Simulation summary

Within PBEsol+SOC, the (001) surface of CeSb (Fm-3m) (12.5 Å film) is found to have a surface energy per unit area of 0.68 J m-2.
an Y₅CN₄(112̄0) slab (R3̄m, rhombohedral) (t_film = 3.4 Å) was studied in r2SCAN meta-GGA, where its surface energy per unit area equals 1.72 J m-2.